Compound & Method & Remark & Result \\
\hline
germanium-antimony-tellurium-selenium glass (22 at.% Ge, 9 at.% Sb, 45 at.% Te and 24 at.% Se) & r2SCAN+rVV10 & a learned potential made the glass; this method failed its lab check; its conductivities tend to be low & 100 K thermal conductivity by the Allen-Feldman (AF) method 0.131 W m-1 K-1; 150 K thermal conductivity by the Allen-Feldman (AF) method 0.136 W m-1 K-1; 200 K thermal conductivity by the Allen-Feldman (AF) method 0.138 W m-1 K-1; 250 K thermal conductivity by the Allen-Feldman (AF) method 0.139 W m-1 K-1; 400 K thermal conductivity by the Allen-Feldman (AF) method 0.140 W m-1 K-1; 500 K thermal conductivity by the Allen-Feldman (AF) method 0.141 W m-1 K-1 \\
amorphous Al85Hf15 oxide & r2SCAN+rVV10 & a learned potential made the glass; this method failed its lab check; its conductivities tend to be low & 600 K thermal conductivity by the Allen-Feldman (AF) method 1.57 W m-1 K-1 \\
IGTO glass (Ga:In:Sn = 48:28:24) & r2SCAN+rVV10 & a learned potential made the glass; this method failed its lab check; its conductivities tend to be low & 100 K thermal conductivity by the Allen-Feldman (AF) method 0.460 W m-1 K-1; 150 K thermal conductivity by the Allen-Feldman (AF) method 0.611 W m-1 K-1; 200 K thermal conductivity by the Allen-Feldman (AF) method 0.715 W m-1 K-1; 250 K thermal conductivity by the Allen-Feldman (AF) method 0.789 W m-1 K-1; 400 K thermal conductivity by the Allen-Feldman (AF) method 0.904 W m-1 K-1; 500 K thermal conductivity by the Allen-Feldman (AF) method 0.938 W m-1 K-1 \\
amorphous Si oxynitride with 5% N & r2SCAN+rVV10 & a learned potential made the glass; the cells have voids; this method failed its lab check; its conductivities tend to be low & 600 K thermal conductivity by the Allen-Feldman (AF) method 1.17 W m-1 K-1 \\
AsSe$_6$S$_3$ glass & r2SCAN+rVV10 & a learned potential made the glass; this method failed its lab check; its conductivities tend to be low & 100 K thermal conductivity by the Allen-Feldman (AF) method 0.121 W m-1 K-1; 150 K thermal conductivity by the Allen-Feldman (AF) method 0.126 W m-1 K-1; 200 K thermal conductivity by the Allen-Feldman (AF) method 0.128 W m-1 K-1; 250 K thermal conductivity by the Allen-Feldman (AF) method 0.129 W m-1 K-1; 400 K thermal conductivity by the Allen-Feldman (AF) method 0.130 W m-1 K-1; 500 K thermal conductivity by the Allen-Feldman (AF) method 0.130 W m-1 K-1 \\
Al-doped SiO$_2$ glass (17 cation % Al) & r2SCAN+rVV10 & a learned potential made the glass; this method failed its lab check; its conductivities tend to be low & 600 K thermal conductivity by the Allen-Feldman (AF) method 1.11 W m-1 K-1 \\
(Hf$_{0.59}$Si$_{0.41}$)O$_2$ glass & r2SCAN+rVV10 & a learned potential made the glass; this method failed its lab check; its conductivities tend to be low & 100 K thermal conductivity by the Allen-Feldman (AF) method 0.326 W m-1 K-1; 150 K thermal conductivity by the Allen-Feldman (AF) method 0.438 W m-1 K-1; 200 K thermal conductivity by the Allen-Feldman (AF) method 0.520 W m-1 K-1; 250 K thermal conductivity by the Allen-Feldman (AF) method 0.582 W m-1 K-1; 400 K thermal conductivity by the Allen-Feldman (AF) method 0.690 W m-1 K-1; 500 K thermal conductivity by the Allen-Feldman (AF) method 0.728 W m-1 K-1 \\
antimony-tellurium-selenium glass (55 at.% Sb, 35 at.% Te and 10 at.% Se) & r2SCAN+rVV10 & a learned potential made the glass; this method failed its lab check; its conductivities tend to be low & 600 K thermal conductivity by the Allen-Feldman (AF) method 0.164 W m-1 K-1 \\
amorphous Ta48Hf26Al15Nb11 oxide & r2SCAN+rVV10 & a learned potential made the glass; this method failed its lab check; its conductivities tend to be low & 100 K thermal conductivity by the Allen-Feldman (AF) method 0.358 W m-1 K-1; 150 K thermal conductivity by the Allen-Feldman (AF) method 0.484 W m-1 K-1; 200 K thermal conductivity by the Allen-Feldman (AF) method 0.579 W m-1 K-1; 250 K thermal conductivity by the Allen-Feldman (AF) method 0.649 W m-1 K-1; 400 K thermal conductivity by the Allen-Feldman (AF) method 0.772 W m-1 K-1; 500 K thermal conductivity by the Allen-Feldman (AF) method 0.813 W m-1 K-1 \\
germanium-tellurium-selenium glass (30 at.% Ge, 9 at.% Te and 61 at.% Se) & r2SCAN+rVV10 & a learned potential made the glass; this method failed its lab check; its conductivities tend to be low & 600 K thermal conductivity by the Allen-Feldman (AF) method 0.145 W m-1 K-1 \\
Zr-Al-O glass (cation ratio Zr:Al = 53:47) & r2SCAN+rVV10 & a learned potential made the glass; this method failed its lab check; its conductivities tend to be low & 100 K thermal conductivity by the Allen-Feldman (AF) method 0.477 W m-1 K-1; 150 K thermal conductivity by the Allen-Feldman (AF) method 0.712 W m-1 K-1; 200 K thermal conductivity by the Allen-Feldman (AF) method 0.889 W m-1 K-1; 250 K thermal conductivity by the Allen-Feldman (AF) method 1.02 W m-1 K-1; 400 K thermal conductivity by the Allen-Feldman (AF) method 1.23 W m-1 K-1; 500 K thermal conductivity by the Allen-Feldman (AF) method 1.30 W m-1 K-1 \\
amorphous As36Ga28S36 & r2SCAN+rVV10 & a learned potential made the glass; this method failed its lab check; its conductivities tend to be low & 100 K thermal conductivity by the Allen-Feldman (AF) method 0.194 W m-1 K-1; 150 K thermal conductivity by the Allen-Feldman (AF) method 0.216 W m-1 K-1; 200 K thermal conductivity by the Allen-Feldman (AF) method 0.226 W m-1 K-1; 250 K thermal conductivity by the Allen-Feldman (AF) method 0.232 W m-1 K-1; 400 K thermal conductivity by the Allen-Feldman (AF) method 0.239 W m-1 K-1; 500 K thermal conductivity by the Allen-Feldman (AF) method 0.241 W m-1 K-1 \\